Compound, Space group, Method, Result
LiZrSiAs, P4/nmm, DFT-r2SCAN, volumetric mass density 5.00 g/cm3; cohesive energy 4.59 eV/atom; density of states at the Fermi level 0.163 per eV per atom
Cs3Tl3WO6, R3, DFT-r2SCAN, volumetric mass density 7.62 g/cm3; ΔE vs. competing phases 100 meV/atom; cohesive energy 4.15 eV/atom
Ag3CsO2, No. 164, DFT-r2SCAN, volumetric mass density 5.34 g/cm3; cohesive energy 2.96 eV/atom
TlAg2Ca, No. 51, DFT-r2SCAN, volumetric mass density 8.11 g/cm3; ΔE vs. competing phases 15 meV/atom; cohesive energy 2.73 eV/atom; density of states at the Fermi level 0.39 per eV per atom